Calculated properties

With r²SCAN, we obtain for Y4AsS3 (I4/mmm) a degree of elongation of the equilibrium particle shape of 1, a Wulff shape flatness of 1.02, a weighted surface energy of the Wulff shape of 0.694 J/m2, a formation energy of a 5-nanometer particle of -2.030 eV per atom and a particle sphericity from the Wulff construction of 0.81. Calculations on a (0 1 0)-oriented ZnBeSi2N4 surface (Pc) (atoms: as cut) with r2SCAN+rVV10 yield an ionization energy (IE) calculated with a semilocal XC functional of 6.56 eV and a semilocal electron affinity χ = E_vac − EC of 1.49 eV. Calculations on K2SiAs2 (Ibam) with a fit to the RPA's screening (on r2SCAN's bands) yield a reciprocal screening length of 1.13 Å⁻¹. With HSE, we obtain for ordered Mg0.5Cd0.5Te (P-4m2) a calculated lowest direct bandgap of 2.37 eV. With r²SCAN, we obtain for Rb2PtC2 (P-3m1) (remark: or more) a hole effective mass in the heaviest direction of 50 mₑ. Calculations on a (0 1 0)-oriented Cu2Nb8O21 surface (C2/m) with r²SCAN yield an ionization potential (IP) of 5.8 eV. With r²SCAN, we obtain for Hf8Ti15OsO48 (P1) (remark: the magnetic order is undecided) a site magnetic moment (max.) of 0.90 μB, a saturation magnetization of 0.03 T and a magnetic energy difference ΔE = E_other − EFM (lowest-energy other order) of 0.0 meV per magnetic atom. Calculations on a (1 0 1)-oriented In2SiSe surface (I-42d) with r²SCAN yield an E_surf of 0.7 J/m2. Calculations on Mg2AsN3 (Cmc2_1) with r²SCAN yield a K0 of 141 GPa. With r2SCAN+rVV10, we obtain for antifluorite Li2Te (Fm-3m) (no spin) a ρ of 3.45 g/cm^3 and a cohesive energy per atom of 3.09 eV per atom. As measured, Li2Te (Fm-3m) has a cohesive energy of 2.97 eV per atom (heats of formation). As measured, Li2Te (fluorite, Fm-3m) has a density of 3.39 g/cm³ (X-ray). With r2SCAN, against HSE06's band edges, we obtain for substitutional Ru on the Al site (Ru_Al) in Zn2AlO2N (Cmc2_1) a donor level below the CBM of 0.77 eV and a deepest defect energy level (above the VBM or below the CBM, whichever is closer) of 1.44 eV. With r2SCAN+rVV10, we obtain for KMgCl3 (Pnma) a ρ of 2.39 g/cm^3, a formation energy with respect to competing phases of 10 meV/atom and a cohesive energy per atom of 3.62 eV per atom. In experiments on it, the density is 2.34 g/cm³ (orthorhombic perovskite, single crystal, direct density measurement). With r2SCAN+U, we obtain for a neutral O vacancy in CaLaCrTiO6 (Pc) a total magnetic moment change ΔM upon vacancy formation of 0.00 μB. Calculations on orthorhombic MnFeP (Pnma) with r²SCAN yield a modulus of elasticity in shear of 109 GPa and a modulus of elasticity in tension of 273 GPa. With r²SCAN, we obtain for hexagonal zirconium monoxide (P-62m) a modulus of elasticity in shear of 127 GPa and a modulus of elasticity in tension of 316 GPa. Calculations on the (104) surface of ScTiGe4 (Amm2) with r2SCAN+rVV10 yield an E_surf of 1.5 J/m2. With r2SCAN+rVV10, we obtain for the (110) surface of pyrochlore Y2Hf2O7 (Fd-3m) an E_surf of 1.5 J/m2. With r²SCAN, we obtain for ScPtAl2 (Cmcm) a volume of 17 Å3/atom. Calculations on a (11-21)-oriented TmPtIn surface (P-62m) (slab: large) with RPBE yield a RPBE-calculated hydrogen adsorption energy ΔE_H* of -0.326 eV. With r²SCAN, we obtain for the (001) surface of TbFe2B2 (I4/mmm) an E_ads(F) from r2SCAN of -2.999 eV. Calculations on SrSc15Ge32 (Cm) with r²SCAN yield a net magnetic moment μ of 0.0 Bohr magnetons per atom. With HSE06 with spin-orbit coupling where it matters, averaged at 300 K, over all directions, we obtain for CdGaPS (R3m) an average hole effective mass (HSE06) of 0.56 mₑ. With the study of doping limits (r2SCAN+rVV10, against HSE06's band edges), we obtain for BaAgSF (P4/nmm) an n-type doping limit below the conduction band minimum of 1.15 eV. With HSE, we obtain for Bi2ZrO5 (Pnma) a calculated band gap of 2.4 eV. With r2SCAN+rVV10, we obtain for a (0 0 1)-oriented Y2IrGa3 surface (Pmc2_1) an E_surf of 1.6 J/m2. With r²SCAN, we obtain for a (21-31)-oriented WNiP surface (P-62m) (without spin polarization) an E_surf of 1.9 J/m2. With HSEsol, we obtain for ordered Mg0.25Cd0.75Te0.9375Se0.0625 (R3m) a bandgap calculated with spin–orbit coupling (SOC) of 1.58 eV, a ρ of 5.34 g/cm^3 and a formation energy with respect to competing phases of 16 meV/atom. Calculations on a neutral vacant Ca site (Vac_Ca) in Ca2Au3As (Cmce) (μ_Ca at the Ca-rich limit) with r²SCAN yield an energy of formation of 3.1 eV. Calculations on a (11-21)-oriented Nb2W3Mo4 surface (P-3m1) with r²SCAN yield an E_vac − EF of 4.2 eV. Calculations on ordered Hg0.2Cd0.8S (R3m) with optB86b-vdW yield a net magnetic moment μ of 0.0 Bohr magnetons per atom. Calculations on WGeAs (C2/m) with r2SCAN, Reuss's bound at 300 K yield a r2SCAN Reuss-averaged bulk modulus at 300 K of 157.5 GPa. With r²SCAN, we obtain for K4MgBr6 (R-3c) a modulus of elasticity in shear of 10 GPa and a modulus of elasticity in tension of 24 GPa.